First-principles data

With DFT-PBEsol, we obtain for a (110) slab of Cs2In2As2S (about 12 Å thick (on the ordered crystal's own axes), with Tl for the outermost Cs) an IP of 4.81 eV.
With BEEF-vdW, we obtain for the SrMgPd2 (11-20) surface in R-3m (13.5 Å film) a DOS within ~0.2 eV of E_F of 0.457 states/eV per atom.
Calculations on Sr2CaMgCu4P4 in C2/m with DFT-PBEsol (remark: doubtful: it relaxed to a cell whose proportions differ from the given one's by over 8%) yield a ΔH_f of -0.76 eV/atom.
With DFT (LDA), we obtain for NpTe in Fm-3m a DOS within ~0.2 eV of E_F of 4.519 states/eV per atom, a mean Fermi velocity ⟨v_F⟩ of 0.771 10⁵ m/s, a spin polarisation near the Fermi level of 89.07 % and a maximum site-projected spin moment of 3.813 Bohr magnetons.
With DFT-r2SCAN, we obtain for Ge substituting for As in Pd4Cu3As in I4/mmm (1 in 4) a ΔE_sub of -0.62 eV.
Calculations on the (110) surface of Hf2TaIr in P4/mmm (6.9 Å film) with DFT-r2SCAN (remark: doubtful) yield a DOS within ~0.2 eV of E_F of 1.135 states/eV per atom.
Calculations on the Ru2CoCuAl4 (110) surface in P4mm (6.3 Å film) with HISS yield a calculated bandgap energy of 0.00 eV.
With HISS, we obtain for the Cd3Zn2Te5 (100) surface in I-4m2 (8.9 Å film) (remark: doubtful: it includes the strain energy of another functional's geometry) an E_surf of 0.28 J/m^2.